BaBiO(AsO₄) (P-1); r²SCAN; bulk modulus divided by modulus of rigidity 1.56; P-wave velocity V_P 3.36 km s⁻¹; speed of sound (transverse waves) 1.98 km s⁻¹; Debye-averaged speed of sound 2.19 km s⁻¹; Debye temperature T_D 252 K; minimum lattice contribution to the thermal conductivity 0.61 W/(m·K)
Hf₂Pd₃Pt₃ (Pmmm); r²SCAN; average interband dielectric loss factor ε″ over the 800–2500 nm band 7.0